DFT results

[MACE-MPA-0 (machine-learned potential)] Ti4Fe in I4/m, (110) slab, thickness t = 15.0 Å: specific surface energy = 1.8 J/m^2
[GGA-PBEsol] Zr5S8 in R-3m, Te substituting for S (4-fold site), 1 in 32: DOS near E_F (about ±0.4 eV) = 0.415 states/eV per atom
[HSE] CuGePSe in R3m, (11-20) slab, thickness t = 9.6 Å: IP = 5.3 eV
[PET-OMat-S (machine-learned potential)] Hf2FePtSb2 in I-42d: E_form = -0.7 eV/atom
[HSE] Pd7Cu4Ga in P-3m1, (10-10) slab, thickness t = 7.3 Å: theoretical E_g = 0.0 eV
[HSE] Ni2GeO4 in Fd-3m, Pb substituting for Ge, 1 in 4: theoretical maximum bandgap in the neighbourhood of the Fermi energy = 2.220 eV, theoretical occupied-unoccupied gap = 2.220 eV, net spin magnetisation per cell = 16 μB, maximum site-projected spin moment = 1.732 μB
[GGA-PBEsol] Fe4Pd3Pt2 in Imm2: DOS near E_F (about ±0.4 eV) = 0.978 states/eV per atom, spin polarization ratio near the Fermi energy = -47.41 %, maximum site-projected spin moment = 2.929 μB, formation energy referenced to the I4/mmm phases of Fe4Pd5 and Fe4Pt5 = -6.885 meV atom⁻¹
[GGA-PBEsol] AuSnAs in C2, (100) slab, thickness t = 10.0 Å: vacuum work function = 4.9 eV
[r²SCAN] Co3Sn4 in R-3m, (0001) slab, thickness t = 8.8 Å: DOS near E_F (about ±0.2 eV) = 0.724 states/eV per atom
[r²SCAN] ScZr2Bi in Cmcm, (001) slab, thickness t = 6.4 Å: vacuum work function = 3.6 eV
[rev-vdW-DF2] Mg5CuZn4 in P4/mmm: DOS near E_F (about ±0.4 eV) = 0.278 states/eV per atom
[GGA-PBEsol] Pt3S2Se2Te2 in Cm: E_form = -0.4 eV/atom
[HSE] Pd2GeO6, N substituting for O (next to 2 Ge and 1 Pd) in a sheet, 1 in 30 (remark: doubtful): IP = 9.2 eV
[PBEsol+D3(BJ)] MgCdS2, (010) film, about 13 Å thick: theoretical E_g = 1.1 eV
[r²SCAN] BaSr3O3 in R3m: theoretical E_g = 0.6 eV
[HSEsol] scheelite-type YVO4 in I41/a, Se substituting for O, 1 in 16: theoretical maximum bandgap in the neighbourhood of the Fermi energy = 2.415 eV, theoretical occupied-unoccupied gap = 2.415 eV [observed: undoped YVO4 (I41/amd): band gap 3.7 eV (phosphor host, Eu activated)]
[PBEsol+D3] SnAs in R3m, 2D slab, number of layers: 1: E_vac − E_CBM = 4.1 eV
[HSE] BeP2 in P41212, Li substituting for Be, 1 in 16 (remark: doubtful): net spin magnetisation per cell = 0.000 μB, maximum site-projected spin moment = 0.000 μB
[r2SCAN+rVV10] MoBrCl3 in C2/m: density = 3.880 g/cm3, mean distance to the closest neighbouring atom = 2.376 Å, length of lattice vector a = 11.96 Å, length of lattice vector b = 6.633 Å, cell length c = 8.021 Å, angle between the a and c axes of the conventional cell = 130.6 degrees
[r2SCAN+rVV10] FeVO4 in Imma, As substituting for O (next to 1 V), 1 in 16: theoretical occupied-unoccupied gap = 0.062 eV
[r2SCAN+SOC] TaMo in I4/mmm, (110) slab, thickness t = 14.4 Å (remark: doubtful: it includes the strain energy of another functional's geometry): specific surface energy = 3.5 J/m^2
[HSEsol] PdSnSe4 in C2/m: theoretical maximum bandgap in the neighbourhood of the Fermi energy = 0.323 eV, theoretical occupied-unoccupied gap = 0.323 eV
[SevenNet-0 (machine-learned potential)] ScAlTiO5 in Cmc21, S(O) (site 4 of 5), substitution level 1/30: substitution energy = 3.4 eV
[HSE] CaLa2CrO6 in R-3, W(Cr), substitution level 1/4: net spin magnetisation per cell = 8 μB, maximum site-projected spin moment = 2.367 μB